Calculated properties

Task: estimate the rev-vdW-DF2//r2SCAN+rVV10 result for the reaction (O)2HfCl2* + H2O → (O)2HfCl(OH)* + HCl (co-reactant's ligand exchange; following O-H* + HfCl4 → O-HfCl3* + HCl and then O-H* + O-HfCl3* → (O)2HfCl2* + HCl; the grafted Hf is bonded to two O and one OH of the surface) on amorphous SiO2 with 4.1 OH per nm² (1.45 nm² cell) (remark: not checked against measurements; one patch of a glass that a learned potential made).
Answer: pre-reaction adsorption energy, negative when bound -1.04 eV, overall reaction energy, from separated reactants to separated products 0.31 eV, energy of the separated products relative to the separated reactants, at the best site found 0.23 eV, reaction energy excluding product desorption (separated reactants to adsorbed products) -0.19 eV and E_des of the gaseous product 0.50 eV

Task: estimate the ωB97M-V//r2SCAN+rVV10 result for the reaction H2(g) + Cl* → H* + HCl(g) (exchange with a surface group; the two bonds swap partners) at a surface Si atom on chlorine-passivated silicon (001) 2×1 surface at −1.5% strain parallel to the surface (2.29 nm² surface cell) (remark: not checked against measurements).
Answer: pre-reaction adsorption energy, negative when bound -0.04 eV, overall reaction energy, from separated reactants to separated products 0.71 eV, reaction energy excluding product desorption (separated reactants to adsorbed products) 0.57 eV and E_des of the gaseous product 0.14 eV